At the SevenNet-0 (machine-learned potential) level, Co₁₀NbTi [C2/m, monoclinic] shows a bulk modulus of 179 GPa.